Computed values

ZrSiC2 [P6_3mc] / rVV10 / CBM effective mass: 0.24 mₑ
MoSeTe [P-6m2] / r2SCAN meta-GGA / CBM effective mass: 0.70 mₑ
ordered Si0.5Ge0.5 [P3m1], +2% biaxial strain in the (10-10) plane, other dimensions held / GFN1-xTB (tight binding) (remark: doubtful: the gap is so narrow that the bands may be inverted) / CBM effective mass: 0.34 mₑ
GeBi2Sb2Te7 [P3m1] / GLLB-SC / CBM effective mass: 0.13 mₑ
ordered MoS1.75Se0.25 [P3m1], at 3 GPa / PBE+D3(BJ) / CBM effective mass: 0.57 mₑ
barium strontium indium oxide BaSrIn2O5 [Cc], +0.5% uniaxial strain along [100] / PBEsol+D3 / CBM effective mass: 0.26 mₑ
Pb4SSe3 [Pm], at 2 GPa / rev-vdW-DF2 (remark: doubtful) / CBM effective mass: 0.17 mₑ
Ge8S3Se4Te [Pm], +3% shear strain between [001] and [010] / rev-vdW-DF2 / CBM effective mass: 0.24 mₑ
ordered Si0.25Ge0.75O2 [C2], +2% uniaxial strain along [010], other dimensions held / GGA-PBEsol / CBM effective mass: 0.51 mₑ
Ga2PAs [P3m1], +3% biaxial strain in the (0001) plane / r2SCAN meta-GGA / CBM effective mass: 0.15 mₑ
LiBS2 [R3m], at 6 GPa / AM05 / CBM effective mass: 0.43 mₑ
tungsten molybdenum oxide W2MoO9 [P-3m1], +1.6% uniaxial strain along [0001] / GGA-PBE (remark: doubtful: the gap is so narrow that the bands may be inverted) / CBM effective mass: 0.21 mₑ
AgCu2Al3O6 [C2/m] / revPBE+D3(BJ) / CBM effective mass: 0.62 mₑ
cubic BaTiO3, -1.2% biaxial strain in the (001) plane / r2SCAN meta-GGA / CBM effective mass: 0.63 mₑ; vs measured: unstrained BaTiO3 (phase not stated): electron mass = 10 m_e (smallest effective mass, slightly oxygen-deficient)
ordered In0.125Ga0.875P [P3m1], +3% biaxial strain in the (0001) plane, other dimensions held / DFT-LDA / CBM effective mass: 0.16 mₑ
scandium indium yttrium nitride Sc4In3YN8 [Pm], +0.8% biaxial strain in the (001) plane / GGA-PBEsol / CBM effective mass: 0.41 mₑ
lead tin titanium oxide Pb3SnTi2O9 [Cmmm] / GGA-PBEsol (remark: doubtful) / CBM effective mass: 1.17 mₑ
LaYH6O6 [P-6] / GGA-PBEsol / CBM effective mass: 0.54 mₑ
Ba2PbWO6 [I4/m] / GGA-PBEsol / CBM effective mass: 0.65 mₑ
aluminum indium gallium oxide AlInGa2O6 [P-3m1] / GGA-PBE / CBM effective mass: 0.22 mₑ
K2Hg3Ge2Te8 [C2] / PBE+D3(BJ) (remark: doubtful: the gap is so narrow that the bands may be inverted) / CBM effective mass: 0.52 mₑ
HfZr3O8 [Amm2], -0.5% biaxial strain in the (010) plane / GGA-PBE / CBM effective mass: 0.80 mₑ
tungsten molybdenum sulfide WMo2S6, two-dimensional structure, +3.6% biaxial strain in its plane / RPBE+SOC / CBM effective mass: 0.35 mₑ
Al4PAs2Sb [Pm], +2.4% uniaxial strain along [001] / GGA-PBEsol / CBM effective mass: 0.24 mₑ